With LDA, we obtain for beta-ZrSi (Cmcm) a near-Fermi-level density of states (DOS, window half-width ≈ 0.2 eV) of 0.272 states/eV per atom and an average band velocity magnitude at E_F of 5.091 10⁵ m/s. Calculations on NbSi2Ta2Zr (Fmm2) (lattice fixed to that of HfZrTa2Si2) with HSE06 yield a near-Fermi-level density of states (DOS, window half-width ≈ 0.2 eV) of 0.498 states/eV per atom. Calculations on BiCaPd (F-43m) with MS-B86bl yield a near-Fermi-level density of states (DOS, window half-width ≈ 0.2 eV) of 0.691 states/eV per atom and an average band velocity magnitude at E_F of 4.903 10⁵ m/s. With PBEsol, we obtain for O2W (Fm-3m) (-0.5% (001) biaxial strain) a near-Fermi-level density of states (DOS, window half-width ≈ 0.2 eV) of 1.385 states/eV per atom, an average band velocity magnitude at E_F of 2.078 10⁵ m/s, a direction-averaged Drude plasma frequency of 4.561 eV, an in-plane Drude plasma frequency of 4.570 eV, an ω_p ∥ c of 4.544 eV and a ρ_0λ averaged over transport directions of 5.755 10⁻¹⁶ Ω m². With PBEsol, we obtain for B6Hf2Y (P6/mmm) a near-Fermi-level density of states (DOS, window half-width ≈ 0.2 eV) of 0.163 states/eV per atom, a G_H of 222.8 GPa, a Hill Young's modulus E_H of 505.2 GPa, an elastic constant C11 of 543.7 GPa, an elastic constant C12 of 51.79 GPa and an elastic constant C13 of 116.1 GPa. Calculations on C2SbTeZr4 (P-6m2) with MS2 yield a near-Fermi-level density of states (DOS, window half-width ≈ 0.2 eV) of 0.381 states/eV per atom. With SOGGA, we obtain for CHfNb (R3m) a near-Fermi-level density of states (DOS, window half-width ≈ 0.2 eV) of 0.630 states/eV per atom, an average band velocity magnitude at E_F of 3.975 10⁵ m/s, a direction-averaged Drude plasma frequency of 4.625 eV, an in-plane Drude plasma frequency of 4.345 eV, an ω_p ∥ c of 5.139 eV and a ρ_0λ averaged over transport directions of 10.63 10⁻¹⁶ Ω m². Calculations on Br5ClCs2Rh (I4mm) with PBEsol+SOC yield a near-Fermi-level density of states (DOS, window half-width ≈ 0.2 eV) of 0.978 states/eV per atom, a highest spin magnetic moment among all atomic sites of 0.328 μ_B and a maximum absolute local orbital moment of 0.142 μ_B. With HSE06, we obtain for LaPSc (I4/mmm) a near-Fermi-level density of states (DOS, window half-width ≈ 0.2 eV) of 0.753 states/eV per atom. Calculations on Pb2S3Se3Ti (P3m1) (lattice fixed to that of TiSn2S3Se3) with r2SCAN+SOC yield a near-Fermi-level density of states (DOS, window half-width ≈ 0.2 eV) of 0.170 states/eV per atom. Calculations on Pd3Zn (Pm-3m) with HSE06 yield a near-Fermi-level density of states (DOS, window half-width ≈ 0.2 eV) of 0.753 states/eV per atom and an average band velocity magnitude at E_F of 4.457 10⁵ m/s. Calculations on GeSi2Zr (I4/mmm) (lattice fixed to that of ZrGa2Ge) with MS-PBEl yield a near-Fermi-level density of states (DOS, window half-width ≈ 0.2 eV) of 0.529 states/eV per atom and an average band velocity magnitude at E_F of 5.731 10⁵ m/s. With LAK, we obtain for CuIn2Zr (P4/mmm) (lattice fixed to that of ZrAgIn2) a near-Fermi-level density of states (DOS, window half-width ≈ 0.2 eV) of 0.358 states/eV per atom and an average band velocity magnitude at E_F of 6.065 10⁵ m/s. With WC, we obtain for L12 Ni3Sn a near-Fermi-level density of states (DOS, window half-width ≈ 0.2 eV) of 0.693 states/eV per atom and an average band velocity magnitude at E_F of 1.464 10⁵ m/s. With PBEsol, we obtain for Ba2CaNbO6 (C2/m) (-4.5% uniaxial strain along [100]) a near-Fermi-level density of states (DOS, window half-width ≈ 0.2 eV) of 0.964 states/eV per atom, a strain energy of 13.98 meV atom⁻¹ and a uniaxial normal stress (compression negative) of -6.764 GPa. With r2SCAN+rVV10, we obtain for ZrNi2Cu3 (P6/mmm) a near-Fermi-level density of states (DOS, window half-width ≈ 0.2 eV) of 0.528 states/eV per atom. With r2SCAN, we obtain for MoNi4 (I4/m) (+3% (001) biaxial strain) a near-Fermi-level density of states (DOS, window half-width ≈ 0.2 eV) of 0.923 states/eV per atom, a strain energy of 14.40 meV atom⁻¹ and an avg. in-plane stress (+ = tension) of 6.579 GPa. Calculations on GaGe2MgSr (I-4m2) with r2SCAN yield a near-Fermi-level density of states (DOS, window half-width ≈ 0.2 eV) of 0.310 states/eV per atom, a G_H of 21.92 GPa, a Hill Young's modulus E_H of 57.77 GPa, an elastic constant C11 of 98.34 GPa, an elastic constant C12 of 25.74 GPa and an elastic constant C13 of 38.12 GPa. Calculations on Ag2CdPbS2Se2 (Fmm2) with r2SCAN yield a near-Fermi-level density of states (DOS, window half-width ≈ 0.2 eV) of 0.091 states/eV per atom. Calculations on BaSr2Cd (I4/mmm) with optB86b-vdW yield a near-Fermi-level density of states (DOS, window half-width ≈ 0.2 eV) of 1.006 states/eV per atom. Calculations on Sn3Ge2Si3 (P3m1) (at 0.5 GPa) with r2SCAN yield a near-Fermi-level density of states (DOS, window half-width ≈ 0.2 eV) of 0.147 states/eV per atom. With r2SCAN, we obtain for Nb4ZnC2S (P-6m2) a near-Fermi-level density of states (DOS, window half-width ≈ 0.2 eV) of 0.471 states/eV per atom. With HSE06, we obtain for CuLaSb (P6_3mc) (lattice fixed to that of LaPtSb) a near-Fermi-level density of states (DOS, window half-width ≈ 0.2 eV) of 0.702 states/eV per atom. Calculations on CGe4Sn3 (P3m1) (pressurized to 6 GPa) with rev-vdW-DF2 yield a near-Fermi-level density of states (DOS, window half-width ≈ 0.2 eV) of 0.102 states/eV per atom. Calculations on Hg2Ga2S3Te (P3m1) (at 1 GPa) with LDA (VWN) yield a near-Fermi-level density of states (DOS, window half-width ≈ 0.2 eV) of 0.545 states/eV per atom. With MN15-L, we obtain for AlB2-type Si2Y a near-Fermi-level density of states (DOS, window half-width ≈ 0.2 eV) of 0.575 states/eV per atom and an average band velocity magnitude at E_F of 7.068 10⁵ m/s. Calculations on orthorhombic BW (uniaxial [010] strain of +2.4%) with LDA yield a near-Fermi-level density of states (DOS, window half-width ≈ 0.2 eV) of 0.417 states/eV per atom and an average band velocity magnitude at E_F of 6.586 10⁵ m/s. With mBEEF, we obtain for Hf2CoN (Cmcm) a near-Fermi-level density of states (DOS, window half-width ≈ 0.2 eV) of 0.612 states/eV per atom. With HSE06+D3(BJ), we obtain for AsOS2Sb (P4/nmm) a near-Fermi-level density of states (DOS, window half-width ≈ 0.2 eV) of 0.027 states/eV per atom. With r2SCAN, we obtain for FeGa2Si (P6_3/mmc) (-1.2% (0001) biaxial strain) a near-Fermi-level density of states (DOS, window half-width ≈ 0.2 eV) of 0.365 states/eV per atom, a strain energy of 4.734 meV atom⁻¹ and an avg. in-plane stress (+ = tension) of -4.859 GPa. Calculations on InTi2 (Cmcm) with r2SCAN+SOC yield a near-Fermi-level density of states (DOS, window half-width ≈ 0.2 eV) of 0.859 states/eV per atom. Calculations on A15 SiV3 (Pm-3n) (uniaxial [110] strain of -1%) with PBEsol yield a near-Fermi-level density of states (DOS, window half-width ≈ 0.2 eV) of 1.494 states/eV per atom, a strain energy of -0.139 meV atom⁻¹ and a uniaxial normal stress (compression negative) of -0.934 GPa.